{"compound": "PtPdNiSi", "space_group": "Pmc21", "method": "PET-OMat-S (machine-learned potential)", "G_VRH [GPa]": 44.40, "E_Hill [GPa]": 122.8, "Voigt-Reuss-Hill Poisson ratio ν_VRH": 0.382, "polycrystalline longitudinal elastic wave velocity vl [km s⁻¹]": 4.500, "aggregate shear-wave velocity VS [km s⁻¹]": 1.964, "θD from the mean sound velocity [K]": 273.9}
{"compound": "anti-K2NiF4-type Bi2Ca4O", "method": "r²SCAN+rVV10", "G_VRH [GPa]": 34.82, "E_Hill [GPa]": 85.17, "elastic tensor component C11 [GPa]": 106.1, "elastic tensor component C12 [GPa]": 25.44, "elastic tensor component C13 [GPa]": 27.00}
{"compound": "cubic cobalt hexafluorozirconate", "method": "MACE-MPA-0 (machine-learned potential)", "G_VRH [GPa]": 26.23, "E_Hill [GPa]": 71.09, "elastic tensor component C11 [GPa]": 163.7, "elastic tensor component C12 [GPa]": 40.64, "elastic tensor component C44 [GPa]": 13.57, "Voigt-Reuss-Hill Poisson ratio ν_VRH": 0.355}
{"compound": "InN", "space_group": "F-43m", "method": "GFN1-xTB (tight binding)", "G_VRH [GPa]": 30.81, "E_Hill [GPa]": 81.62, "elastic tensor component C11 [GPa]": 110.4, "elastic tensor component C12 [GPa]": 61.00, "elastic tensor component C44 [GPa]": 35.71}
{"compound": "MnCuKS2", "space_group": "I-4m2, no. 119", "method": "DFT-PBEsol", "G_VRH [GPa]": 19.70, "E_Hill [GPa]": 50.67, "elastic tensor component C11 [GPa]": 92.73, "elastic tensor component C12 [GPa]": 20.81, "elastic tensor component C13 [GPa]": 20.26, "elastic tensor component C33 [GPa]": 56.55}
{"compound": "HgCd2MgS4", "space_group": "Cm, no. 8", "method": "MACE-MPA-0+D3(BJ) (machine-learned potential)", "G_VRH [GPa]": 13.89, "E_Hill [GPa]": 38.57}
{"compound": "In3Ag2", "space_group": "P-3m1, no. 164", "method": "PET-OMat-S (machine-learned potential)", "G_VRH [GPa]": 5.77, "E_Hill [GPa]": 16.70, "elastic tensor component C11 [GPa]": 59.10, "elastic tensor component C12 [GPa]": 51.33, "elastic tensor component C13 [GPa]": 42.81, "elastic tensor component C33 [GPa]": 85.09}
{"compound": "WTiO4", "space_group": "Cmmm", "method": "MACE-MPA-0 (machine-learned potential)", "remark": "doubtful: it relaxed to a cell whose proportions differ from the given one's by over 8%", "G_VRH [GPa]": 70.24, "E_Hill [GPa]": 187.6, "Voigt-Reuss-Hill Poisson ratio ν_VRH": 0.335, "polycrystalline longitudinal elastic wave velocity vl [km s⁻¹]": 6.328, "aggregate shear-wave velocity VS [km s⁻¹]": 3.150, "θD from the mean sound velocity [K]": 465.4}
{"compound": "ordered MgS0.5Te0.5", "space_group": "R3m, no. 160", "method": "DFT-PBEsol", "G_VRH [GPa]": 14.39, "E_Hill [GPa]": 38.94, "elastic tensor component C11 [GPa]": 68.31, "elastic tensor component C12 [GPa]": 33.03, "elastic tensor component C13 [GPa]": 29.66}
{"compound": "SnZrBa2O6", "space_group": "P4/mmm, no. 123", "method": "SevenNet-l3i5+D3(BJ) (machine-learned potential)", "G_VRH [GPa]": 93.07, "E_Hill [GPa]": 231.6, "elastic tensor component C11 [GPa]": 289.4, "elastic tensor component C12 [GPa]": 78.12, "elastic tensor component C13 [GPa]": 82.37, "elastic tensor component C33 [GPa]": 293.6}
{"compound": "FeCu2H6", "space_group": "Fm-3m, no. 225", "method": "DFT-PBE", "G_VRH [GPa]": 12.06, "E_Hill [GPa]": 34.91, "Voigt-Reuss-Hill Poisson ratio ν_VRH": 0.448, "polycrystalline longitudinal elastic wave velocity vl [km s⁻¹]": 4.798, "aggregate shear-wave velocity VS [km s⁻¹]": 1.474, "θD from the mean sound velocity [K]": 270.9}
{"compound": "Ga4P2AsSb", "space_group": "Cm, no. 8", "method": "DFT-PBEsol", "G_VRH [GPa]": 43.51, "E_Hill [GPa]": 108.2, "Voigt-Reuss-Hill Poisson ratio ν_VRH": 0.244, "empirical-model Hv [GPa]": 6.569, "polycrystalline longitudinal elastic wave velocity vl [km s⁻¹]": 5.105}
{"compound": "Nb2TaP3", "space_group": "I4/mmm, no. 139", "method": "PET-OMAD-S (machine-learned potential)", "G_VRH [GPa]": 49.24, "E_Hill [GPa]": 134.9, "elastic tensor component C11 [GPa]": 259.7, "elastic tensor component C12 [GPa]": 198.3, "elastic tensor component C13 [GPa]": 84.94, "elastic tensor component C33 [GPa]": 305.3}
{"compound": "PbTiSr2O6", "space_group": "P4/mmm, no. 123", "method": "MACE-MPA-0 (machine-learned potential)", "G_VRH [GPa]": 73.83, "E_Hill [GPa]": 186.5, "elastic tensor component C11 [GPa]": 250.9, "elastic tensor component C12 [GPa]": 70.74, "elastic tensor component C13 [GPa]": 70.17, "elastic tensor component C33 [GPa]": 254.8}
{"compound": "AlIr", "space_group": "Pm-3m, no. 221", "system": "same cell size and shape as NiAl", "method": "CHGNet 0.3.0 (machine-learned potential)", "G_VRH [GPa]": 128.7, "E_Hill [GPa]": 354.4, "elastic tensor component C11 [GPa]": 588.9, "elastic tensor component C12 [GPa]": 422.6, "elastic tensor component C44 [GPa]": 172.5, "Voigt-Reuss-Hill Poisson ratio ν_VRH": 0.376}
{"compound": "Sn2Cd2SeTe3", "space_group": "P4/mmm, no. 123", "method": "MACE-MPA-0 (machine-learned potential)", "G_VRH [GPa]": 19.36, "E_Hill [GPa]": 50.04, "elastic tensor component C11 [GPa]": 66.19, "elastic tensor component C12 [GPa]": 34.17, "elastic tensor component C13 [GPa]": 21.22, "elastic tensor component C33 [GPa]": 76.15}
{"compound": "CdSe", "space_group": "Fm-3m", "method": "MACE-MPA-0 (machine-learned potential)", "G_VRH [GPa]": 26.28, "E_Hill [GPa]": 68.32, "total energy per atom referenced to the wurtzite (B4) structure [meV per atom]": 151.2, "experiment": "CdSe (P63mc): shear modulus = 15.3 GPa, Young's modulus = 42 GPa"}
{"compound": "platinum disulfide", "space_group": "P-3m1, no. 164", "method": "PBE+D3(BJ)", "G_VRH [GPa]": 48.91, "E_Hill [GPa]": 115.8, "energy relative to the P63mc phase [meV per atom]": -16.93}
{"compound": "Al3PAsSb", "space_group": "P3m1, no. 156", "method": "PET-OMat-S (machine-learned potential)", "G_VRH [GPa]": 35.52, "E_Hill [GPa]": 89.57, "elastic tensor component C11 [GPa]": 112.9, "elastic tensor component C12 [GPa]": 36.98, "elastic tensor component C13 [GPa]": 32.73, "elastic tensor component C33 [GPa]": 131.6}
{"compound": "ordered W0.25Mo0.75", "space_group": "P2/m, no. 10", "method": "EAM (force field)", "G_VRH [GPa]": 132.6, "E_Hill [GPa]": 344.9, "Voigt-Reuss-Hill Poisson ratio ν_VRH": 0.301, "polycrystalline longitudinal elastic wave velocity vl [km s⁻¹]": 6.118, "aggregate shear-wave velocity VS [km s⁻¹]": 3.265, "θD from the mean sound velocity [K]": 433.2}
{"compound": "RhIr3O8", "space_group": "P2/m", "method": "MACE-MPA-0 (machine-learned potential)", "G_VRH [GPa]": 76.39, "E_Hill [GPa]": 206.9}
{"compound": "AlInS3", "space_group": "P63/mmc, no. 194", "method": "DFT-PBE", "G_VRH [GPa]": 32.00, "E_Hill [GPa]": 84.43, "elastic tensor component C11 [GPa]": 114.1, "elastic tensor component C12 [GPa]": 74.82, "elastic tensor component C13 [GPa]": 43.75}
{"compound": "Al3Sc4N7", "space_group": "Immm, no. 71", "method": "MACE-MPA-0 (machine-learned potential)", "G_VRH [GPa]": 139.1, "E_Hill [GPa]": 344.3}
{"compound": "NbTaLi2O6", "space_group": "P4/m, no. 83", "method": "DFT-PBE", "G_VRH [GPa]": 99.21, "E_Hill [GPa]": 243.0, "elastic tensor component C11 [GPa]": 237.9, "elastic tensor component C12 [GPa]": 104.6, "elastic tensor component C13 [GPa]": 49.96}
{"compound": "ZnHg2MgSe4", "space_group": "Pmm2, no. 25", "method": "MACE-MPA-0 (machine-learned potential)", "G_VRH [GPa]": 15.58, "E_Hill [GPa]": 41.79, "Voigt-Reuss-Hill Poisson ratio ν_VRH": 0.341, "polycrystalline longitudinal elastic wave velocity vl [km s⁻¹]": 3.291, "aggregate shear-wave velocity VS [km s⁻¹]": 1.618, "θD from the mean sound velocity [K]": 177.8}
{"compound": "ordered Sn0.5Si0.5O2", "space_group": "C2, no. 5", "method": "MACE-MPA-0 (machine-learned potential)", "G_VRH [GPa]": 19.36, "E_Hill [GPa]": 48.94}
{"compound": "Sn2CdSSe2", "space_group": "P3m1, no. 156", "method": "r²SCAN+rVV10", "G_VRH [GPa]": 25.06, "E_Hill [GPa]": 66.03, "elastic tensor component C11 [GPa]": 96.23, "elastic tensor component C12 [GPa]": 44.78, "elastic tensor component C13 [GPa]": 46.25, "elastic tensor component C33 [GPa]": 77.83}
{"compound": "ordered Zr0.25Hf0.75O2", "space_group": "I-42d, no. 122", "method": "MACE-MPA-0 (machine-learned potential)", "G_VRH [GPa]": 42.54, "E_Hill [GPa]": 117.3, "max. Γ phonon freq. (computed cell) [cm-1]": 702.6, "configurational energy (P-4m2 ordering taken as zero) [meV per atom]": 0.495, "Voigt-Reuss-Hill Poisson ratio ν_VRH": 0.379, "polycrystalline longitudinal elastic wave velocity vl [km s⁻¹]": 5.498}
{"compound": "YScN2", "space_group": "P4/mmm", "method": "MACE-MPA-0 (machine-learned potential)", "G_VRH [GPa]": 142.6, "E_Hill [GPa]": 339.8, "elastic tensor component C11 [GPa]": 374.9, "elastic tensor component C12 [GPa]": 79.07, "elastic tensor component C13 [GPa]": 94.12, "elastic tensor component C33 [GPa]": 368.5}
{"compound": "Al3Ga3As5Sb", "space_group": "P3m1, no. 156", "method": "GFN1-xTB (tight binding)", "G_VRH [GPa]": 23.30, "E_Hill [GPa]": 61.97, "elastic tensor component C11 [GPa]": 95.03, "elastic tensor component C12 [GPa]": 50.56, "elastic tensor component C13 [GPa]": 36.40, "elastic tensor component C33 [GPa]": 109.1}
{"compound": "Lu4S5O", "space_group": "Cm", "method": "MACE-MPA-0+D3(BJ) (machine-learned potential)", "G_VRH [GPa]": 28.80, "E_Hill [GPa]": 77.30, "Voigt-Reuss-Hill Poisson ratio ν_VRH": 0.342, "polycrystalline longitudinal elastic wave velocity vl [km s⁻¹]": 4.061, "aggregate shear-wave velocity VS [km s⁻¹]": 1.990, "θD from the mean sound velocity [K]": 245.1}
{"compound": "InScY2N4", "space_group": "I4/mmm, no. 139", "method": "SevenNet-l3i5 (machine-learned potential)", "G_VRH [GPa]": 92.25, "E_Hill [GPa]": 230.9, "elastic tensor component C11 [GPa]": 274.2, "elastic tensor component C12 [GPa]": 95.52, "elastic tensor component C13 [GPa]": 102.3, "elastic tensor component C33 [GPa]": 246.4}